Calculated properties

With PBEsol, we obtain for a neutral As vacancy (5-fold site) in NpAs2 (P4/nmm) (24-atom cell, As-rich) a formation energy of 2.41 eV.

Calculations on a neutral Ca vacancy in Ca2Rh3Zn (R-3m) (24-atom cell, from the pure elements) with r2SCAN+D3(BJ)-ATM yield a formation energy of 2.90 eV.

Calculations on a neutral calcium monovacancy in CaAu7 (Fm-3m, no. 225) (32-atom cell, Au-rich growth conditions) with PBEsol+SOC (remark: doubtful: it includes the strain energy of another functional's geometry) yield a formation energy of 0.99 eV.

With WC, we obtain for a neutral Se vacancy (site 1 of 2) in CsRhSe2 (R3m) (28-atom cell, from the pure elements) (remark: doubtful: it includes the strain energy of another functional's geometry) a formation energy of 3.09 eV.

Calculations on a neutral magnesium monovacancy (site 2 of 3) in Mg5Au4Ge (P4/mmm, no. 123) (40-atom simulation cell, with respect to the elemental phases) with r2SCAN yield a formation energy of 1.66 eV.

Calculations on a neutral tantalum monovacancy (3-fold site) in Ta3Mo3Al2C4 (P-3m1, no. 164) (48-atom simulation cell, with respect to the elemental phases) with HSE06 (remark: doubtful: it includes the strain energy of another functional's geometry) yield a formation energy of 3.29 eV.

Calculations on a neutral selenium monovacancy (3-fold site) in tin sesquiselenide (Sn2Se3) (R-3m, no. 166) (35-atom cell, Sn-rich growth conditions) with PET-OMAD-S (machine-learned potential) (remark: doubtful: it includes the strain energy of another functional's geometry) yield a formation energy of 0.59 eV.

With PET-OMat-S (machine-learned potential), we obtain for a neutral hydrogen interstitial defect in MnCoNi6 (C2/m, no. 12) (32-atom simulation cell, with respect to the elemental phases) a formation energy of 0.11 eV.

With HSE06, we obtain for a neutral magnesium-on-lanthanum antisite in CaMg2LaAg4 (R-3m, no. 166) (32-atom simulation cell, with respect to the elemental phases) (remark: doubtful: it includes the strain energy of another functional's geometry) a formation energy of 0.59 eV.

Calculations on a neutral arsenic monovacancy (next to 3 Al and 1 Ga) in GaAl5As6 (P2, no. 3) (24-atom simulation cell, with respect to the elemental phases) with HSE06 (remark: doubtful: it includes the strain energy of another functional's geometry) yield a formation energy of 4.32 eV.

With PBEsol, we obtain for a neutral copper-on-silicon antisite in SrCuGaSi2 (I-4m2, no. 119) (25-atom simulation cell, with respect to the elemental phases) a formation energy of -0.03 eV.

Calculations on a neutral copper interstitial defect in Sr4PbO5 (I4, no. 79) (30-atom simulation cell, with respect to the elemental phases) with SevenNet-0 (machine-learned potential) yield a formation energy of 3.33 eV.

With r2SCAN+rVV10, we obtain for a neutral selenium monovacancy (3-fold site) in PdV2S2Se4 (C2/m, no. 12) (27-atom simulation cell, with respect to the elemental phases) (remark: doubtful) a formation energy of 1.67 eV.

With optB86b-vdW, we obtain for a neutral nickel-on-platinum antisite in Co2PtNi2Al3 (Cmmm, no. 65) (32-atom simulation cell, with respect to the elemental phases) (remark: doubtful: it includes the strain energy of another functional's geometry) a formation energy of 0.26 eV.

Calculations on a neutral nickel monovacancy in CaNi2SiAs (I4mm, no. 107) (25-atom simulation cell, with respect to the elemental phases) with PET-OMat-S (machine-learned potential) yield a formation energy of 1.16 eV.

With PET-OMat-S (machine-learned potential), we obtain for a neutral gold monovacancy in Mg3La3PdAu2 (P31m, no. 157) (54-atom simulation cell, with respect to the elemental phases) a formation energy of 2.24 eV.

Calculations on a neutral Pd-on-Sc antisite (12-fold site) in Sc5Pd2Au (I4/mcm) (32-atom cell, from the pure elements) with PBEsol yield a formation energy of -0.31 eV.

With HSE06, we obtain for a neutral arsenic monovacancy in MgAg2AsS4 (I-4, no. 82) (32-atom simulation cell, with respect to the elemental phases) (remark: doubtful: it includes the strain energy of another functional's geometry) a formation energy of 1.37 eV.

With LDA, we obtain for a neutral gallium-on-aluminum antisite (site 3 of 3) in Ga5Al3AsSb7 (Pmm2, no. 25) (32-atom simulation cell, with respect to the elemental phases) (remark: doubtful: it includes the strain energy of another functional's geometry) a formation energy of 0.23 eV.

Calculations on a neutral nitrogen monovacancy (site 2 of 3) in ordered In0.6Al0.4N (I-4m2, no. 119) (50-atom simulation cell, with respect to the elemental phases) with PBEsol yield a formation energy of 2.68 eV.

With PET-OMAD-S (machine-learned potential), we obtain for a neutral gold-on-tin antisite in AgAuSn (F-43m, no. 216) (24-atom simulation cell, with respect to the elemental phases) a formation energy of 1.16 eV.

With vdW-DF-cx, we obtain for a neutral Zn vacancy (next to 10 Ag) in LaAg9Zn3 (P-1) (26-atom cell, from the pure elements) (remark: doubtful: it includes the strain energy of another functional's geometry) a formation energy of 1.29 eV.

With PBEsol, we obtain for a neutral germanium monovacancy in Ba2GeO2Te2 (P2_1/m, no. 11) (28-atom simulation cell, with respect to the elemental phases) a formation energy of 4.04 eV.

Calculations on a neutral oxygen self-interstitial in TeP2O6F2 (P-3, no. 147) (33-atom simulation cell, with respect to the elemental phases) with rev-vdW-DF2 yield a formation energy of 1.32 eV.

With optB88-vdW, we obtain for a neutral H interstitial in Ca2NbPt3Ge4 (P-4m2) (30-atom cell, from the pure elements) (remark: doubtful: it includes the strain energy of another functional's geometry) a formation energy of 0.29 eV.

With PBEsol, we obtain for a neutral gold monovacancy in Au4Zn3In (P4/mmm, no. 123) (32-atom simulation cell, with respect to the elemental phases) a formation energy of 0.36 eV.

With PBEsol, we obtain for a neutral Hf interstitial in Hf2ZnC (P21/m) (32-atom cell, from the pure elements) a formation energy of 2.38 eV.

With MACE-MPA-0 (machine-learned potential), we obtain for a neutral titanium monovacancy in TiNiSi (P-62m, no. 189) (27-atom simulation cell, with respect to the elemental phases) a formation energy of 2.69 eV.

Calculations on a neutral palladium-on-selenium antisite (next to 4 Ni) in PdNi5Se8 (I-4m2, no. 119) (28-atom simulation cell, with respect to the elemental phases) with HSE06 (remark: doubtful: it includes the strain energy of another functional's geometry) yield a formation energy of 1.12 eV.

With rVV10, we obtain for a neutral sulfur-on-tellurium antisite (next to 3 W) in WVS3Te (P3m1, no. 156) (36-atom simulation cell, with respect to the elemental phases) a formation energy of -1.82 eV.

Calculations on a neutral Ir interstitial in BaIrGa2 (P63/mmc) (32-atom cell, from the pure elements) with r2SCAN (remark: doubtful) yield a formation energy of 1.24 eV.

With HSE06, we obtain for a neutral magnesium-on-scandium antisite (site 1 of 2) in MgSc2GeO6 (R3, no. 146) (40-atom simulation cell, with respect to the elemental phases) (remark: doubtful: it includes the strain energy of another functional's geometry) a formation energy of 5.79 eV.